{"compound": "In4N3P", "space_group": "Pm", "method": "PET-MAD-S 1.6+D3(BJ) (machine-learned potential)", "remark": "without LO-TO splitting", "highest zone-center phonon frequency [cm-1]": 554}